Simulation summary

DFT (PBEsol) run on Ti2WCu4Al (space group P21/m), (010) surface, 6.7 Å film finished: E_surf = 2.19 J/m^2
DFT (PBEsol) run on Cs2CuAuI6 (100) surface (space group I4/mmm, tetragonal), 12.1 Å thick film finished: E_surf = 0.10 J/m^2
DFT (PBEsol) run on RuIr4 (110) surface (space group I4/m, tetragonal), 17.1 Å thick film finished: E_surf = 3.67 J/m^2
BEEF-vdW run on YGaSe2 (11-20) surface (space group R-3m, rhombohedral), 4.0 Å thick film (remark: doubtful: it includes the strain energy of another functional's geometry) finished: E_surf = 0.46 J/m^2